First-principles data

Formula, Symmetry, Case, Theory, Remark, Result
(001) Au2La5 surface, "C2/c, no. 15", La termination above Au, DFT (r2SCAN), -, work function 2.95 eV
ScAgSe2, "P-3m1, no. 164", "F at the Se position (FSe), in the growth that favours it most", r2SCAN with HSE06 band edges, -, formation energy with Fermi level at valence band top (charge +1) 0.74 eV; formation energy with Fermi level at valence band top (charge 0) 2.07 eV; formation energy with Fermi level at valence band top (charge -1) 3.04 eV
(100) C6H8ClCuN2 surface, "C2/c, no. 15", "H2Cl termination above 2 C, from the bulk band edges", hybrid DFT (HSE06), -, electron affinity 3.69 eV
Er2O2Se (erbium oxyselenide), "P-3m1, no. 164", "(0001) facet, O termination above Er, from the bulk band edges", DFT (r2SCAN), 4f levels left out, ionization energy 4.74 eV
MnU2N3, Immm, "(011) surface, ending in half a plane of Mn over N", DFT (r2SCAN), -, work function 3.51 eV
monoclinic BIT, -, "O vacancy (VO), site 2a at 0.57 0.46 0.67", hybrid DFT (HSE06), further charges may be stable, transition level above valence band (+2/0) 3.00 eV; transition level below conduction band (+2/0) 0.83 eV
(001) CaAsO3 surface, "P-1, no. 2", "O (out of AsO2) termination above AsO (out of AsO2) and As, from the bulk band edges", DFT (r2SCAN), -, ionization energy 7.89 eV
(010) InAu3Mg2Y3 surface, "Amm2, no. 38", Au termination above Y, DFT (r2SCAN), -, work function 3.45 eV